When the ligand transfer F* + SiCl3(CH3) → Cl* + SiFCl2(CH3), which hands Cl to a top Hf atom (originally bonded to 6 F) on HfF4(100) (1.52 nm² cell) is calculated with r2SCAN+rVV10 (remark: not checked against measurements), the energy of the most strongly bound state found (relative to the separated reactants) is -1.25 eV and the reaction energy (from the most strongly bound state found to the separated products) is 0.97 eV.
We ran HSE06-D3(BJ)//r2SCAN+rVV10 on the ligand transfer F* + GaCl3 → Cl* + GaFCl2, which hands Cl to a top In atom (originally bonded to 3 O and 3 F) on fluorinated bixbyite In2O3(111), with 3.4 F per nm² (1.78 nm² cell) (remark: not checked against measurements) and found that its energy of the most strongly bound state found (relative to the separated reactants) is -2.68 eV and its reaction energy (from the most strongly bound state found to the separated products) is 2.53 eV.
We ran RPBE//r2SCAN+rVV10 on the ligand transfer F* + SiCl3(CH3) → Cl* + SiFCl2(CH3), which hands Cl to a top Ga atom (originally bonded to 5 F) on GaF3(01-12) at its fivefold site (2.01 nm^2 surface supercell) (remark: not checked against measurements) and found that its energy of the most strongly bound state found (relative to the separated reactants) is -0.28 eV.
When the ligand transfer F* + BCl3 → Cl* + BFCl2, which hands Cl to a top La atom (originally bonded to 9 F; already with 2 Cl in place of as many F) on (0001) surface of LaF3 (1.33 nm^2 surface supercell) is calculated with rev-vdW-DF2//r2SCAN+rVV10 (remark: not checked against measurements), the energy of the most strongly bound state found (relative to the separated reactants) is -1.59 eV.